DFT results

Formula  Case  Theory  Remark  Angle between the chain axis and the surface normal [degrees]
adsorbate-free Au(111) surface  ordered monolayer of the phosphonic acid C11H25O4P (R-PO(OH)2 → RPO3H* + ½ H2, R = 11-hydroxyundecyl), molecular coverage 4.58 nm⁻², 1 per periodic cell  rev-vdW-DF2  this kind of calculation missed its lab check; such tilts were far too large; without the herringbone reconstruction  38
adsorbate-free Ni(111) surface  ordered monolayer of C6H6O (R-OH → RO* + ½ H2, R = phenyl), molecular coverage 3.21 nm⁻², 1 per periodic cell  rev-vdW-DF2  this kind of calculation missed its lab check; such tilts were far too large  62
adsorbate-free Cu(100) surface  ordered monolayer of the carboxylic acid C13H23F3O2 (R-COOH → RCOO* + ½ H2, R = 12,12,12-trifluorododecyl), molecular coverage 3.16 nm⁻², 1 per periodic cell  rev-vdW-DF2  this kind of calculation missed its lab check; such tilts were far too large  55
adsorbate-free Rh(111) surface  ordered monolayer of the phosphonic acid C12H24F3O3P (R-PO(OH)2 → RPO3H* + ½ H2, R = 12,12,12-trifluorododecyl), molecular coverage 4.02 nm⁻², 1 per periodic cell  rev-vdW-DF2  this kind of calculation missed its lab check; such tilts were far too large  45
bare Pt(111)  ordered monolayer of the carboxylic acid C13H26O2 (R-COOH → RCOO* + ½ H2, R = dodecyl), 5 molecules per nm², 1 per cell  rev-vdW-DF2  this kind of calculation missed its lab check; such tilts were far too large  33
adsorbate-free Ir(111) surface  ordered monolayer of the carboxylic acid C13H23F3O2 (R-COOH → RCOO* + ½ H2, R = 12,12,12-trifluorododecyl), molecular coverage 3.93 nm⁻², 1 per periodic cell  rev-vdW-DF2  this kind of calculation missed its lab check; such tilts were far too large  46
adsorbate-free Pd(111) surface  ordered monolayer of the amine C10H6F17N (R-NH2 → RNH2*, R = 1H,1H,2H,2H-perfluorodecyl), molecular coverage 2.54 nm⁻², 1 per periodic cell  rev-vdW-DF2  this kind of calculation missed its lab check; r2SCAN+rVV10's magnetism here may be an artefact; such tilts were far too large  51